DFT results

Task: estimate the HSE06 result for RuGa4 (space group Im-3m).
Answer: calculated E_gap 0.00 eV

Task: estimate the r2SCAN+rVV10 result for rhombohedral BiPo₂Tl (space group R3̄m, No. 166).
Answer: enthalpy of formation -0.22 eV/atom